First-principles data

formula & symmetry & case & theory & magnetic moment [μB/atom] \\
\hline
Fe3SeTe2 & P4mm & - & PBE+D3(BJ) & 0.97 \\
MnSe & F-43m & spins ferromagnetic & r2SCAN & 2.50 \\